MACE-MPA-0 (machine-learned potential) predicts that the (110) surface of V5Mo4 (I4/mmm) (12.9 Å film) has a surface energy γ of 2.79 J m⁻².

DFT (PBEsol) predicts that NbVCo2(1 1 0) (P4/mmm, tetragonal) (slab thickness = 7.8 Å) has a surface energy γ of 2.51 J m⁻².

r2SCAN meta-GGA gives BeCdSe2(0 1 0) (Pna2_1, orthorhombic) (slab thickness = 11.9 Å) a surface energy γ of 0.37 J m⁻².

DFT (PBEsol) gives InGa4AlSb6(0 1 0) (Cm, monoclinic) (slab thickness = 13.1 Å) a surface energy γ of 0.46 J m⁻².